## borosilicate glass with four B for every 15 Si, containing one interstitial Ni atom, Fermi level at mid-gap
PBEsol on r2SCAN geometries results
remark: not checked against measurements; the glass is a bond-switching model
stable charge state q: 1 e